First-principles data

| crystal | space group | method | result |
|---|---|---|---|
| Sc4Pt2AgAu | R-3m, No. 166 | r²SCAN | Im ε_inter at ħω = 3 eV 5.2; Im ε_inter at ħω = 5 eV 13 |
| Ca3AgGa3Sn2 | P-62m, No. 189 | r²SCAN | Im ε_inter at ħω = 3 eV 12; Im ε_inter at ħω = 5 eV 4.6 |
| α-Co2Si | - | r²SCAN | Im ε_inter at ħω = 0.5 eV 51; Im ε_inter at ħω = 0.75 eV 54; Im ε_inter at ħω = 1 eV 43; Im ε_inter at ħω = 1.25 eV 31; Im ε_inter at ħω = 1.5 eV 28; Im ε_inter at ħω = 2 eV 23 |
| YFe5B2 | Immm | r²SCAN | Im ε_inter at ħω = 0.5 eV 52; Im ε_inter at ħω = 0.75 eV 41; Im ε_inter at ħω = 1 eV 36; Im ε_inter at ħω = 1.25 eV 32; Im ε_inter at ħω = 1.5 eV 27; Im ε_inter at ħω = 2 eV 22 |
| Sc5WRu6 | Cmmm | r²SCAN | Im ε_inter at ħω = 0.5 eV 39; Im ε_inter at ħω = 0.75 eV 22; Im ε_inter at ħω = 1 eV 8.7; Im ε_inter at ħω = 1.25 eV 8.4; Im ε_inter at ħω = 1.5 eV 17; Im ε_inter at ħω = 2 eV 23 |
| rock-salt ScP | Fm-3m | r²SCAN | Im ε_inter at ħω = 0.5 eV 2.3; Im ε_inter at ħω = 0.75 eV 0.43; Im ε_inter at ħω = 1 eV 4.0; Im ε_inter at ħω = 1.25 eV 16; Im ε_inter at ħω = 1.5 eV 16; Im ε_inter at ħω = 2 eV 14 |
| Sc6Zn23Si | Fm-3m, No. 225 | r²SCAN | Im ε_inter at ħω = 0.5 eV 100; Im ε_inter at ħω = 0.75 eV 77; Im ε_inter at ħω = 1 eV 51; Im ε_inter at ħω = 1.25 eV 33; Im ε_inter at ħω = 1.5 eV 23; Im ε_inter at ħω = 2 eV 22 |
| Tm5Ir3 | P63/mcm | r²SCAN | Im ε_inter at ħω = 0.5 eV 58; Im ε_inter at ħω = 0.75 eV 43; Im ε_inter at ħω = 1 eV 40; Im ε_inter at ħω = 1.25 eV 39; Im ε_inter at ħω = 1.5 eV 32; Im ε_inter at ħω = 2 eV 23 |
| Pd9Ag2Sn | P4/mmm, No. 123 | r²SCAN | Im ε_inter at ħω = 3 eV 9.5; Im ε_inter at ħω = 5 eV 5.3 |
| SrNi4C2 | Cmmm | r²SCAN | Im ε_inter at ħω = 3 eV 11; Im ε_inter at ħω = 5 eV 3.7 |
| TmHg3 | P63/mmc | r²SCAN | Im ε_inter at ħω = 3 eV 9.3; Im ε_inter at ħω = 5 eV 5.3 |
| La3CSb | Pm-3m | r2SCAN+rVV10 | Im ε_inter at ħω = 0.5 eV 4.3; Im ε_inter at ħω = 0.75 eV 33; Im ε_inter at ħω = 1 eV 29; Im ε_inter at ħω = 1.25 eV 12; Im ε_inter at ħω = 1.5 eV 7.5; Im ε_inter at ħω = 2 eV 4.6 |